crystal	symmetry	case	theory	lattice constant a [Å]	lattice constant c [Å]	mean distance from the doped site to its 6 nearest neighbours [Å]	change in volume per atom [%]
O1 Ti3	P-31c	F on the O site (FO) (site 1 of 2), 1 of 12 replaced	r2SCAN meta-GGA	5.136	9.497	2.195	0.428